compound  space group  method  remark  net spin moment [Bohr magnetons per atom]
trigonal Br2 C2 Cd1  P3̄m1  r²SCAN+D4  -  0.00
ε-niobium(III) nitride  -  DFT (r2SCAN)  -  0.00
Mn13Pd7Ga  I4mm  DFT (r2SCAN)  -  0.00
VPd2  C2/c  DFT (r2SCAN)  -  0.00
monoclinic Bi1 Ni2  C2/m  r²SCAN+rVV10  the magnetic order is undecided  0.36
rhombohedral Bi2 Se6 Te1  R3̄m  r²SCAN+rVV10  -  0.00
FeSe2  Pa-3  DFT (r2SCAN)  -  0.00
tetragonal La1 Mn2  P4/nmm  r²SCAN+rVV10  -  0.20
rhombohedral C1 Nb1 O4  R3̄  r²SCAN+rVV10  -  0.00
orthorhombic Ba1 Cr2 Te4  Pnma  r²SCAN+rVV10  the magnetic order is undecided  0.86
orthorhombic B2 Mg3 N4  Ccce  DFT (r2SCAN)  -  0.00
Mn3Fe2Ir2Ga  P-4m2  DFT (r2SCAN)  -  0.30